Calculated properties

crystal & symmetry & system & functional & remark & result \\
\hline
InGaZnO$_4$ & P2/m & vacancy-H pair (V$_{In}$–H$_{i}$), cation-ordered structure, lowest-energy configuration for each charge state & HSE06 & not checked against measurements & lowest principal value of the elastic dipole (positive if it expands the crystal) (charge -2, Fermi level at the valence band top) -1.9 eV; middle principal value of the elastic dipole (positive if it expands the crystal) (charge -2, Fermi level at the valence band top) 1.0 eV; highest principal value of the elastic dipole (positive if it expands the crystal) (charge -2, Fermi level at the valence band top) 3.4 eV \\
(OH + H)/Si(100)-(2×1) with one pair on every dimer and all pairs oriented alike along the row & - & band of the rock of CH3 bonded to Si (mixed with the antisymmetric Si-C stretch of CH3 bonded to Si; the 3rd highest in wavenumber of 3 such; 3 modes per cell) at the reacting site after the step O-H* + SiMe3(NMe2) → O-SiMe3* + HNMe2, supercell cross-section 1.2 nm² & rev-vdW-DF2 & not checked against measurements; the product may have lower forms & infrared intensity (per cell, field normal to the surface) 0.5 km/mol \\
t-PbTiO$_3$(001) (space group P4mm) between Ir-terminated IrAl(001) electrodes in short circuit & - & 16 cation planes thick, ending in TiO2 below and PbO above, CsCl-type IrAl strained to fit the film, abrupt single-domain model & TASK on r²SCAN+rVV10 geometries & not checked against measurements; the electrode is strained by up to 8.3%; carriers spilled into the film in r2SCAN+rVV10, so barriers and fields reflect a pinned band edge, not the interface & difference between the polarities in the two interfaces' mean electron barrier (polarized up minus down) 0.62 eV \\
the reaction Ru(tmm)(CO)2* → Ru(tmm)(CO)* + CO* on Ru/Si-terminated CsCl-type RuSi(110) & - & tmm: trimethylenemethane & harmonic transition-state theory on r²SCAN+rVV10//rev-vdW-DF2 & the same calculation in rev-vdW-DF2 missed its lab check on barriers & log10 of the forward rate constant in s⁻¹ (200 °C) 8.5; log10 of the forward rate constant in s⁻¹ (300 °C) 9.3; log10 of the forward rate constant in s⁻¹ (400 °C) 9.8; log10 of the backward rate constant in s⁻¹ (300 °C, per site at unit coverages) 5.2 \\
the reaction CHCCHCCCH* + O* → CHCCCHCC* + OH* on Ru(10-11) & - & - & rev-vdW-DF2 & this method missed its lab check & activation barrier from the separately adsorbed reactants 1.61 eV \\
polar orthorhombic (Pca21) Hf0.5Zr0.5O2 with Si on 6.25% of the cation sites & - & stress-free, one quasi-random Hf15Zr15Si2O64 cell, uniform polarization reversal with the polar and spacer layers swapping roles & r²SCAN+rVV10 & not checked against measurements; another path to the same state is lower & switching barrier 44.7 meV per formula unit \\
decomposition SiF$_2$I$_2$* → SiF$_2$I* + I* over Si-terminated PtSi(011), indexed with b < a < c & - & - & harmonic transition-state theory on RPBE//rev-vdW-DF2 & the barrier may be too low, as DFT didn't follow the whole path; the reactant is unbound in this method, so this means little & log10 of the forward rate constant in s⁻¹ (200 °C) 10.4; log10 of the forward rate constant in s⁻¹ (300 °C) 10.9; log10 of the forward rate constant in s⁻¹ (400 °C) 11.3 \\
α-Al$_2$O$_3$ & - & substitutional Ca impurity at the Al site (Ca$_{Al}$), total magnetic moment 3 μB for q = +2 and 2 μB for q = +1 & HISS & the spin is unsure; such values missed their lab check & vertical emission energy if radiative (electron capture at charge +2) 6.83 eV; vertical photoionization energy (hole release from charge +2) 2.61 eV \\
amorphous SiC:H dielectric whose H atomic fraction is 42% (represented by Si$_{40}$C$_{44}$H$_{60}$) & - & reaction Si-H + HCl → Si-Cl + H2 of one molecule with one Si-H bond, at one 1.49 Å bond picked for a low transition state, with the attacked Si bonded to 1 H and 3 C, and the leaving H to 1 Si, at the transition state & r²SCAN+rVV10 & the glass is a bond-switching model & Bader charge of the attacked Si 2.69 e; Bader charge of the leaving H -0.20 e; Bader charge of the molecule's Cl -0.70 e; Bader charge of the transferred H 0.13 e \\
monoclinic HfO$_2$ & - & substitutional Pb impurity at the Hf site (Pb$_{Hf}$), lowest-energy configuration for each charge state & DD-r²SCAN & not checked against measurements & relaxation volume (charge -2, Fermi level at the valence band top) 17.6 Å³; relaxation volume (charge -2, Fermi level at the conduction band bottom) 15.1 Å³; slope of the formation energy with tensile biaxial strain in the (001) plane (charge -2, Fermi level at the valence band top) -350 meV/%; slope of the formation energy with tensile strain under uniaxial stress along [100] (charge -2, Fermi level at the valence band top) -182 meV/% \\
gaseous Mo(NH2NH)(OH)F4 & - & - & ωB97X-D3(BJ) & - & dipole moment 5.02 D \\
gaseous GeH2(AsH3) & - & name: (arsine)dihydridogermanium & ωB97M-V without VV10//ωB97X-D3(BJ) & not checked against measurements & mean static electronic polarizability 11.4 Å³ \\
elementary step TaCl$_4$* + * → TaCl$_3$* + Cl* on TaSi$_2$(10$\bar{1}$2) with Si termination & - & - & harmonic transition-state theory on rev-vdW-DF2 & this method missed its lab check on barriers; the surface itself rearranges & log10 of the backward rate constant in s⁻¹ (300 °C, per site at unit coverages) 6.2 \\
amorphous Ga-Zn oxide (Ga:Zn = 1:1) & - & Zn atom (bonded to 4 O; 3.74 Å from the defect) at interstitial H (charge -1; as H on metal; nearest metals Zn at 1.7 Å, Zn at 1.9 Å, Zn at 2.3 Å, Zn at 2.8 Å and Zn at 3.0 Å) & r2SCAN & such values missed their lab check; a learned potential made the glass; usually not the lowest form at this charge; includes a lasting rearrangement of the glass; the sign means little, as η is near 1 & quadrupole coupling C_Q of ⁶⁷Zn -21.2 MHz; field-gradient asymmetry η 0.90 \\
Sc-doped wurtzite GaN with Sc on 16.7% of cation sites, confined to alternate (0001) planes & - & relaxed lattice, Ga$_{40}$Sc$_8$N$_{48}$ simulation cell, single ferroelectric domain & r2SCAN & not checked against measurements & piezoelectric constant e33 1.01 C/m²; piezoelectric constant e31 -0.42 C/m²; piezoelectric constant e15 -0.28 C/m²; piezoelectric constant e31,f of a clamped film -0.76 C/m² \\
an adlayer of dmap on Ni/Si-terminated NiSi(111) & - & 1.16 nm² cell, dmap: 1-dimethylamino-2-propoxide & r²SCAN+rVV10//rev-vdW-DF2 & not checked against measurements & mean formation energy per adsorbate (0.9 per nm², against CH4(g), H2O(g), NH3(g) and H2(g)) 2.70 eV; mean formation energy per adsorbate (1.7 per nm², against CH4(g), H2O(g), NH3(g) and H2(g)) 2.87 eV; mean formation energy per adsorbate (2.6 per nm², against CH4(g), H2O(g), NH3(g) and H2(g)) 3.04 eV; mean formation energy per adsorbate (3.5 per nm², against CH4(g), H2O(g), NH3(g) and H2(g)) 3.40 eV; mean formation energy per adsorbate (4.3 per nm², against CH4(g), H2O(g), NH3(g) and H2(g)) 3.82 eV \\
Σ17 (530)[001] symmetric tilt grain boundary in bcc W & - & - & PBEsol + Landauer transport & the same calculation in r2SCAN missed its lab check & specific resistance 1.39 fΩ m²; mean electron reflection probability 56.3 %; Landauer conductance per area 0.4036 ×10¹⁵ S/m² \\
beta-Ga$_2$O$_3$ & C2/m & H-O pair (H$_{i}$–O$_{i}$), O site (3 × Ga, 1.84–1.94 Å), q = +1 & r2SCAN & such values missed their lab check, which had only other elements & initial-state Ga 2p binding-energy shift from the perfect crystal (one atom 3.5 Å from the defect's centre) 0.38 eV \\
the aqueous cleavage of the Hf-O bond of Hf(OH)3-OHf(OH)3 (a cluster model of HfO2) by OH⁻ & - & 4 further explicit waters, etchant at 1 mol/L, hydrolysis & ωB97M-V/SMD//B3LYP-D4 & this method missed its lab check; includes the metal's uptake of water; the metal may hold too few waters; forms with a further bridge, which can be much lower, were left out & electronic energy of the reactant complex relative to the separated reactants -211.9 kJ/mol; electronic energy of the transition state relative to the separated reactants (Hf-O breaks) -160.0 kJ/mol; electronic energy of the product complex relative to the separated reactants -184.5 kJ/mol \\
methyl-terminated amorphous SiO$_2$ with residual OH (2.8 Si-CH$_3$ and 1.4 OH per nm²), a model of SiOCH & - & reaction O-H* + GeH4 → O-GeH3* + H2, simulation cell cross-section 1.45 nm² & ωB97M-V//r²SCAN+rVV10 & r2SCAN+rVV10 missed its lab check on barriers; one patch of a glass that a learned potential made; the slab may have a lower form & activation barrier (from the adsorbed state) 2.22 eV; transition-state energy (relative to the separated reactants) 1.88 eV \\
the reaction Ta(NH)Cl3* → TaCl3* + NH* on N-terminated ε-TaN(10-11) & - & - & optB88-vdW//rev-vdW-DF2 & the same calculation in rev-vdW-DF2 missed its lab check; the saddle has no imaginary mode on a rigid slab; the barrier may be too low, as DFT didn't follow the whole path & activation barrier from the adsorbed reactant 0.66 eV \\
Al$_3$Nb & I4/mmm & substitutional Co impurity at the Al site (Co$_{Al}$), Al site (2b) in the TiAl3-type structure & RPBE & - & local magnetic moment of the Co defect atom along the cell's 1.65 μB \\
alpha-Si$_3$N$_4$ & - & substitutional Al impurity at the Si site (Al$_{Si}$), Wyckoff position 6c, coordinated by 4 N at an average distance of 1.73 Å & HSE06 & the host's gap may be too narrow; not checked against measurements & transition level above valence band (0/-1) 0.73 eV; transition level below conduction band (0/-1) 5.40 eV \\
Ca dopant on the Al sublattice at the (10$\bar{1}$0)-plane 180° domain wall in wurtzite AlN & - & IDB* zigzag wall, q = -1, 93 Å² of wall per defect, wall kept planar as it moves & r²SCAN+rVV10 & not checked against measurements; uncorrected for its images' field, which can attract the wall & barrier for the wall to step through the defect (easier direction) 3.196 eV; barrier for the wall to step through the defect (harder direction) 3.515 eV; highest overall climb for the wall to pass the defect (easier direction) 3.418 eV; highest overall climb for the wall to pass the defect (harder direction) 3.515 eV \\
amorphous In-Ga-Zn-O (In:Ga:Zn = 1:4:1) & - & O atom (neighbours Ga at 1.89 Å (which has 4 O), Ga at 1.98 Å (4 O), In at 2.15 Å (5 O), In at 2.39 Å (6 O); 2.85 Å from the defect) at an O vacancy (charge +1; the missing O was bonded to 1 In, 2 Ga and 1 Zn; nearest metals Ga at 1.8 Å, In at 2.3 Å, Zn at 2.7 Å, Ga at 2.8 Å and Zn at 3.2 Å) & HSE06 on r²SCAN geometries & not checked against measurements; a learned potential made the glass; this form is never the stable one in HSE06 & isotropic ¹⁷O hyperfine coupling -97.0 MHz; principal ¹⁷O hyperfine value (smallest in size) -83.0 MHz; principal ¹⁷O hyperfine value (middle in size) -83.0 MHz; principal ¹⁷O hyperfine value (largest in size) -124 MHz \\
wurtzite CdSe & P6$_3$mc & C in an interstitial position (C$_{i}$) & HSE06 & - & distance from the C atom to its nearest neighbour, Se (charge +3) 1.89 Å; distance from the C atom to its nearest neighbour, Se (charge +1) 1.74 Å; distance from the C atom to its nearest neighbour, Se (charge 0) 1.82 Å \\
MoOBr2 adsorbed on Si-terminated Mo3Si(110) & - & - & RPBE//rev-vdW-DF2 & the same calculation in rev-vdW-DF2 missed its lab check on binding energies & harmonic free energy of adsorption at 10 Pa (200 °C) -0.86 eV; harmonic free energy of adsorption at 10 Pa (300 °C) -0.55 eV; harmonic free energy of adsorption at 10 Pa (400 °C) -0.25 eV \\
gaseous BMe2(OtBu)⁺ & - & doublet, cation of: (tert-butoxy)dimethylborane & ωB97X-D3(BJ) & - & zero-point energy 5.494 eV \\
Zn/Hf co-substituted wurtzite GaN with cation-site fractions of 8.33% Zn and 8.33% Hf & - & (0001) epitaxial film, -2% biaxial strain, alloy modeled by one Ga$_{40}$Zn$_4$Hf$_4$N$_{48}$ SQS & LDA & not checked against measurements & lattice constant a 3.129 Å; lattice constant c 5.223 Å \\
ZnO & - & N-vacancy pair (N$_{O}$–V$_{Zn}$), charge 0, spin 1/2, about C1 symmetry, nucleus: N with 1 O at 1.37 Å and 2 Zn at 1.99 Å, part of the defect and with the most spin & PBEsol on HSE06 geometries & this charge is never the stable one & isotropic ¹⁴N hyperfine coupling a 27.9 MHz; axial ¹⁴N hyperfine coupling b (A∥ = a + 2b) 31.7 MHz; quadrupole coupling eQVzz/h of ¹⁴N -4.96 MHz; net spin on the atom (in its Voronoi cell) 0.633 electrons \\
amorphous In-Ga-Zn oxide (In:Ga:Zn = 3:2:1) & - & O atom (of a hydroxyl; neighbours Ga at 1.90 Å (which has 4 O), In at 2.21 Å (6 O); H at 0.976 Å; 0.98 Å from the defect) at interstitial H (charge +1; as a hydroxyl; nearest metals Ga at 2.4 Å, Ga at 2.7 Å, In at 2.8 Å, Ga at 3.1 Å and Ga at 3.4 Å) & r2SCAN & not checked against measurements; a learned potential made the glass; without the cell's charged background, about 0.2 eV higher per unit of positive charge; with the core hole its sign may differ & initial-state O 1s binding-energy shift (relative to its element's mean in the defect-free film) 0.77 eV; initial-state O 1s binding-energy shift (relative to the same atom without the defect) 0.95 eV \\
substitutional defect N_O in an unsupported BiOCl sheet one monolayer thick & - & - & rev-vdW-DF2 & one charge is never the lowest in HSE06 (negative U); such values missed their lab check & transition level above valence band (+2/+1) 0.84 eV; transition level below conduction band (+2/+1) 1.91 eV; transition level relative to the vacuum level (+2/+1) -6.82 eV; transition level above valence band (+1/0) 0.44 eV; transition level below conduction band (+1/0) 2.31 eV; transition level relative to the vacuum level (+1/0) -7.22 eV \\